Calculated properties

crystal, symmetry, system, theory, remark, net magnetic moment μ [μB/atom]
Rh2Co5RuNi4, Cm, -, SOGGA, -, 1.07
orthorhombic ErCoSi2, Cmcm, -, rVV10+U, -, 0.76
hexagonal NiCl2, P63mc, "2D slab, number of layers: 3", DFT (LDA), -, 0.67
trigonal RbFeMo2O8, P-3, -, DFT (r2SCAN), not the ground state, 0.42
rhombohedral V2O3, -, -, hybrid DFT (HSE06), -, 0.80
La, -, "(0001) slab, thickness ~15 Å, Ce replacing the outermost La atoms", DFT (LDA), -, 0.34
rhombohedral CsReF6 (11-20), R-3, d_slab = 12.1 Å, hybrid DFT (HSE06), -, 0.25
Ir2MnTe6, -, "(010) film, about 8 Å thick (on the ordered crystal's own axes)", hybrid DFT (HSE06), -, 0.37
rhombohedral Fe3Ga2, R-3m, -, vdW-DF-cx, -, 1.23
CoCu4, -, "(0001) slab, film thickness ~10 Å, {111}-oriented with respect to the parent cubic axes", MS-B86bl, -, 0.33
MoGaO4, I41md, -, hybrid DFT (HSE06), -, 0.17
trigonal Mn2SnF6 (11-20), P-31m, d_slab = 11.1 Å, DFT (LDA), -, 1.11
Fe2Zr3Si4, -, "(010) film, about 8 Å thick (on the ordered crystal's own axes)", DFT (r2SCAN), -, 0.44
Fe3Ge, Fm-3m, "(110) surface, 8.0 Å film", DFT (r2SCAN), -, 1.87
orthorhombic TaMn2B4, Immm, -, hybrid DFT (HSE06), -, 0.73
cubic MgIrCoAl (110), F-43m, d_slab = 4.2 Å, DFT (r2SCAN), -, 0.51
Co4Zn, I4/m, "(100) surface, 8.3 Å film", DFT (r2SCAN), -, 1.45
hexagonal Sc2FeCo3 (10-10), P63/mmc, d_slab = 4.2 Å, DFT-PBEsol, -, 0.87
FePt3, P63/mmc, "(10-10) surface, 9.5 Å film", TASK, -, 1.23
hexagonal CrPdP, P-62m, -, hybrid DFT (HSE06), -, 1.06
triclinic KOsOCl4, P-1, -, HSE06+D3(BJ), -, 0.14
orthorhombic Mn3Si, Pmmn, -, HISS, -, 1.76
MnBiO4, I41/amd, "(110) surface, 7.7 Å film", HLE16, -, 0.33
BaFe2H6, P6/mmm, -, hybrid DFT (HSE06), -, 0.61